First-principles data

| formula | case | functional | remark | result |
|---|---|---|---|---|
| vacancy of Cl in free-standing monolayer ZrNCl (β) | - | HSE06 | depends on the cell's size; not checked against measurements | formation energy when neutral (from Cl2 gas) 3.54 eV |
| near-interface Si vacancy in a pseudomorphic Si0.75Ge0.25/Si(001) heterostructure | 2.1 Å into the Si0.75Ge0.25 from interface 1, at a site bonded to 4 Si | HSE06 | one site in one model; one charge is only metastable; a nearby site is lower; a lower state of another sort isn't counted; this method missed its lab check | vertical level above valence band of Si0.75Ge0.25 (charge +1 to 0) 0.02 eV; relaxation energy after the vertical transition (charge +1 to 0) 0.23 eV; mass-weighted displacement ΔQ between the charge states (+1/0) 5.0 amu^½ Å |
| H2O adsorbed on α-quartz SiO2(0001) with 9.7 geminal silanols per nm² | coverage 0.70 per nm², intact | HSE06-D3//r2SCAN+rVV10 | the same calculation in r2SCAN+rVV10 missed its lab check | adsorption energy (negative if bound) -0.53 eV |
| gas-phase reaction ReO3(OH) → ReO3 + OH | - | a collision-limit estimate on ωB97M(2)//PBE0-D3(BJ) | not checked against measurements | log10 of an upper bound on the high-pressure rate constant in s⁻¹ (200 °C) -31.1; log10 of an upper bound on the high-pressure rate constant in s⁻¹ (300 °C) -22.6; log10 of an upper bound on the high-pressure rate constant in s⁻¹ (400 °C) -16.6 |
| the reaction Al(CH3)Cl* → AlCl* + CH3* on Al-terminated γ-TiAl(110) | - | rev-vdW-DF2 | this method puts whole depositions too far uphill | reaction energy (each species adsorbed separately) 0.39 eV |
| ring → chain transition of a C6 cluster adsorbed on the (10-15) face of Ru | chain-C6: a chain of bare carbon atoms, ring-C6: a ring of bare carbon atoms | optB88-vdW//rev-vdW-DF2 | the same calculation in rev-vdW-DF2 missed its lab check | activation barrier from the adsorbed reactant 0.41 eV |
| amorphous HfO2 bearing 6.7 OH groups per square nanometer | F atom (bonded to W) of intact adsorbed WF6, coverage 0.84 per nm² | HSE06 ΔSCF on r2SCAN+rVV10 geometries | its lab check passed, but had no case like this; one small patch, and a learned potential made the glass; partly dissociated, with a bond stretched by over 18%; a bond of the surface opens | core-level F 1s binding energy (from the vacuum level of the adsorbate-free surface, calibrated to one measured line) 689.14 eV |
| gas-phase reaction SiH3Cl + HF → SiH2FCl + H2 | - | r2SCAN-D4//PBE0-D3(BJ) | not checked against measurements; the barrier from the reactants' complex may be much higher | activation enthalpy at 298 K (one step, from separated reactants) 96.1 kJ/mol |
| aluminium nitride | complex formed by substitutional Ti on the Al site and an interstitial H atom, charge 0, atom: Ti with 1 H at 1.72 Å and 4 N at 1.94 to 2.05 Å, part of the defect | r²SCAN | - | Bader charge of Ti (ground state) 1.98 e |
| Cr adatom on a free-standing 1H-WSe2 monolayer with a nearest-neighbour Se divacancy in the top layer | - | RPBE on r2SCAN+rVV10 geometries | the same calculation in r2SCAN+rVV10 missed its lab check | binding energy (at its deepest site, against the free atom, positive if bound) 2.26 eV; energy relative to the free atom (at the transition state for passing through) 0.48 eV; energy relative to an adatom on the pristine sheet (at its deepest site) -1.85 eV; energy relative to an adatom on the pristine sheet (at the transition state for passing through) 0.88 eV |
| the reaction CH2CH* + O* → C2H2* + OH* on Co(0001) | - | harmonic transition-state theory on r2SCAN+rVV10//rev-vdW-DF2 | the same calculation in rev-vdW-DF2 missed its lab check on barriers | log10 of the forward rate constant in s⁻¹ (200 °C, per site at unit coverages) 5.8; log10 of the forward rate constant in s⁻¹ (300 °C, per site at unit coverages) 7.1; log10 of the forward rate constant in s⁻¹ (400 °C, per site at unit coverages) 8.0; log10 of the backward rate constant in s⁻¹ (300 °C, per site at unit coverages) -0.1 |
| amorphous-phase Ga2O3 | Ga atom (bonded to 4 O; 3.43 Å from the defect) at interstitial H (charge +1; as a hydroxyl; nearest metals Ga at 2.5 Å, Ga at 2.6 Å, Ga at 2.9 Å, Ga at 3.0 Å and Ga at 3.3 Å) | LAK on r2SCAN geometries | such values missed their lab check; a learned potential made the glass | quadrupole coupling C_Q of ⁷¹Ga -12.4 MHz |